DFT results

MgCd2Zn2O5 (space group I-4m2), +0.8% biaxial strain in the (001) plane by MACE-MPA-0 (machine-learned potential) -> strain energy Es 0.427 meV per atom, direction-averaged in-plane stress σip (positive for tension) 0.602 GPa